DFT results

Crystal & System & Theory & Remark & Standard deviation over atoms of the initial-state O 1s shift [eV] & Lowest initial-state O 1s binding-energy shift (relative to their mean) [eV] & Highest initial-state O 1s binding-energy shift (relative to their mean) [eV] \\
\hline
amorphous In-Ga oxide (In:Ga = 3:1) & 108 O atoms, defect-free, quenched sample 7 & r2SCAN & not checked against measurements; a learned potential made the glass & 0.30 & -0.90 & 0.94 \\